DFT (r2SCAN) gives an ordered alloy formed by replacing 1 out of every 8 N atoms with C in AlN (aluminium nitride) (space group P63mc) (wurtzite structure, neutral Al8N7C cell of symmetry Cm, in shear on (10-10) along [-12-10], other stresses relaxed) (remark: the cell distorts with no load, and only one orientation of that was followed) a true shear stress (at 21% shear strain) of 17.2 GPa, a true shear stress (at 22.8% shear strain) of 17.1 GPa and a true shear stress (at 24.5% shear strain) of 16.1 GPa.

DFT (r2SCAN) predicts that GaN (gallium mononitride) (space group P63mc) (WZ structure, constant hydrostatic P = 4 GPa, (0001)[1-100] shear loading, other σ_ij relaxed, stress and strain referenced to the unsheared crystal at P) has a true shear stress (at 21% shear strain) of 17.1 GPa, a true shear stress (at 24.5% shear strain) of 18.8 GPa, a true shear stress (at 28% shear strain) of 20.1 GPa, a true shear stress (at 31.5% shear strain) of 21.0 GPa, a true shear stress (at 33% shear strain) of 21.1 GPa and a true shear stress (at 35% shear strain) of 20.9 GPa.

DFT-PBEsol predicts that SiC (space group P63mc) (4H polytype, in shear on (10-10) along [-12-10], other stresses relaxed) has a true shear stress (at 1.4% shear strain) of 2.68 GPa, a true shear stress (at 3.5% shear strain) of 6.65 GPa, a true shear stress (at 7% shear strain) of 13.1 GPa, a true shear stress (at 10.5% shear strain) of 18.9 GPa, a true shear stress (at 14% shear strain) of 24.1 GPa and a true shear stress (at 17.5% shear strain) of 28.2 GPa.

DFT (r2SCAN) predicts that GaAs (space group F-43m) (in shear on (111) along [-1-12], other stresses relaxed) has a true shear stress (at 1.4% shear strain) of 0.56 GPa, a true shear stress (at 3.5% shear strain) of 1.43 GPa, a true shear stress (at 7% shear strain) of 2.98 GPa, a true shear stress (at 10.5% shear strain) of 4.62 GPa, a true shear stress (at 14% shear strain) of 6.26 GPa and a true shear stress (at 17.5% shear strain) of 7.82 GPa.

DFT (r2SCAN) predicts that an ordered alloy formed by replacing 1 out of every 8 Si atoms with Ge in Si (elemental silicon) (space group Fd-3m) (electrically neutral P-43m cell of Si7Ge, shear loading along [11-2] on (111), fully relaxed apart from the imposed shear) has a true shear stress (at 21% shear strain) of 7.94 GPa, a true shear stress (at 24.5% shear strain) of 8.36 GPa, a true shear stress (at 28% shear strain) of 8.67 GPa, a true shear stress (at 31.5% shear strain) of 8.87 GPa, a true shear stress (at 35% shear strain) of 8.84 GPa and a true shear stress (at 38.5% shear strain) of 8.96 GPa.

DFT (r2SCAN) gives Ta (space group Im-3m) (under a constant hydrostatic tension of 2 GPa, in shear on (112) along [-1-11], other stresses relaxed, stress and strain counted from the hydrostatic state) (remark: past the first instability in r2SCAN) a true shear stress (at 17.5% shear strain) of 5.94 GPa, a true shear stress (at 19% shear strain) of 5.97 GPa, a true shear stress (at 21% shear strain) of 5.91 GPa and a true shear stress (at 24.5% shear strain) of 5.31 GPa.

RPBE gives TiN (titanium(III) nitride) (space group Fm-3m) (shear plane (110), shear direction [1-10], remaining stresses zero) a true shear stress (at 1.4% shear strain) of 3.00 GPa, a true shear stress (at 3.5% shear strain) of 7.31 GPa, a true shear stress (at 7% shear strain) of 13.9 GPa and a true shear stress (at 10.5% shear strain) of 19.8 GPa.

RPBE gives TaN (tantalum(III) nitride) (space group P-6m2) (WC prototype, fully relaxed shear in the (0001)[2-1-10] slip system) a true shear stress (at 1.4% shear strain) of 3.12 GPa, a true shear stress (at 3.5% shear strain) of 7.74 GPa, a true shear stress (at 7% shear strain) of 15.1 GPa, a true shear stress (at 10.5% shear strain) of 21.6 GPa and a true shear stress (at 14% shear strain) of 27.1 GPa.

rev-vdW-DF2 gives C (space group P63/mmc) (graphitic structure, in shear on (0001) along [2-1-10], other stresses relaxed) (remark: so low a stress is rough, and there may be a later peak) a true shear stress (at 17.5% shear strain) of 0.04 GPa.

RPBE gives BaTiO3 (barium titanium oxide) (space group P4mm) (tetragonal perovskite structure, in shear on (010) along [001], other stresses relaxed) (remark: in r2SCAN the structure is unstable, or nearly so, even before it's strained; the crystal gave way at the first strain) a true shear stress (at 0.35% shear strain) of -0.98 GPa.

DFT-PBEsol gives W (space group Im-3m) (under a constant hydrostatic pressure of 8 GPa, in shear on (112) along [-1-11], other stresses relaxed, stress and strain counted from the hydrostatic state) a true shear stress (at 19.2% shear strain) of 19.3 GPa and a true shear stress (at 21% shear strain) of 18.6 GPa.

DFT-PBEsol predicts that Ga2O3 (gallia) (space group C2/m) (monoclinic β-gallia structure with a > c > b and β = 104°, sheared along [010] on (001), all other stresses zero) has a true shear stress (at 12.2% shear strain) of 3.25 GPa and a true shear stress (at 14% shear strain) of 1.82 GPa.

DFT (r2SCAN) predicts that CdTe (space group F-43m) (in shear on (111) along [11-2], other stresses relaxed) has a true shear stress (at 1.4% shear strain) of 0.14 GPa, a true shear stress (at 3.5% shear strain) of 0.35 GPa, a true shear stress (at 7% shear strain) of 0.64 GPa, a true shear stress (at 10.5% shear strain) of 0.90 GPa, a true shear stress (at 14% shear strain) of 1.11 GPa and a true shear stress (at 17.5% shear strain) of 1.28 GPa.

DFT (r2SCAN) gives Ir (iridium) (space group Fm-3m) (shear plane (001), shear direction [100], remaining stresses zero) a true shear stress (at 1.4% shear strain) of 3.88 GPa, a true shear stress (at 3.5% shear strain) of 9.55 GPa, a true shear stress (at 7% shear strain) of 18.1 GPa and a true shear stress (at 10.5% shear strain) of 24.7 GPa.

DFT-PBEsol predicts that Rh (metallic rhodium) (space group Fm-3m) (relaxed shear on the (111) plane in the [11-2] direction at a fixed hydrostatic pressure of −2 GPa, stress and strain measured from equilibrium at that pressure) has a true shear stress (at 1.4% shear strain) of 2.06 GPa, a true shear stress (at 3.5% shear strain) of 4.97 GPa, a true shear stress (at 7% shear strain) of 9.14 GPa, a true shear stress (at 10.5% shear strain) of 12.1 GPa, a true shear stress (at 12.2% shear strain) of 12.9 GPa and a true shear stress (at 14% shear strain) of 13.4 GPa.

DFT (r2SCAN) gives Ru (space group P63/mmc) (in shear on (10-10) along [-12-10], other stresses relaxed) a true shear stress (at 1.4% shear strain) of 2.82 GPa, a true shear stress (at 3.5% shear strain) of 7.04 GPa, a true shear stress (at 7% shear strain) of 13.6 GPa and a true shear stress (at 10.5% shear strain) of 19.0 GPa.